According to r2SCAN on r2SCAN+rVV10 geometries, a substrate-free Hf0.5Zr0.5O2 film with a thickness of 4 cation layers, cut parallel to the (111) plane of the polar Pca21 crystal (P ∥ c, alternating Hf/Zr planes, 1 × (OH⁻ on the P+ face, H⁺ on the P− face) adsorbed per 45 Å²) (remark: not checked against measurements; sensitive to the arrangement of H) has a vacuum level on the side the polarization points toward minus that on the opposite side of 0.47 eV.
At the PBEsol on r2SCAN+rVV10 geometries level, a substrate-free ZrO2 film with a thickness of 8 cation layers, cut parallel to the (001) plane of the polar Pca21 crystal (polar c axis, 27 Å² surface cell with 2 H2O adsorbed per face and 1 H⁺ moved from the P+ face to the P− face) (remark: not checked against measurements; sensitive to the arrangement of H) shows a vacuum level on the side the polarization points toward minus that on the opposite side of 0.56 eV.
According to PBEsol on r2SCAN+rVV10 geometries, a free-standing (101) film of 8 cation layers cut from polar orthorhombic (Pca21) HfO2 (polar axis c, at -3% biaxial strain, with 1 × (OH⁻ added on the positive face and H⁺ added on the negative face) per 34 Å² cell) (remark: not checked against measurements; sensitive to the arrangement of H) has a vacuum level on the side the polarization points toward minus that on the opposite side of 0.07 eV.